Simulation summary

At the r²SCAN+rVV10 level, TlAcTe<sub>2</sub> [R-3m] shows an ab-plane hole mass of 0.32 m₀ and a hole effective mass along c of 0.29 m₀. According to r²SCAN, Li3AuSe2 [Ibam] has a hole effective mass along c of 0.63 m₀, a m*<sub>h</sub>,b of 0.85 m₀ and a hole mass along the a-axis of 0.90 m₀. At the r²SCAN+rVV10 level, BaAg<sub>2</sub>RuBr<sub>8</sub> [P-1] shows a hole eff. mass (6° from [111]) of 2.0 m₀, a hole eff. mass (6° from [1−10]) of 2.3 m₀ and a hole eff. mass (5° from [11−1]) of 7.3 m₀. According to r²SCAN+rVV10, Cs<sub>3</sub>Hg<sub>2</sub>Br<sub>7</sub> [Cmmm] has a hole effective mass along c of 0.39 m₀, a m*<sub>h</sub>,b of 1.9 m₀ and a hole mass along the a-axis of 7.0 m₀.